DFT results

Formula	Theory	Shortest bond between an W atom of the adsorbate and an W atom of the surface [Å]	Closest O(ads)–W(surf) contact [Å]	Internal W-O bond length of the adsorbate [Å]
WO2 adsorbed on W(110)	rev-vdW-DF2	2.56	1.96	1.92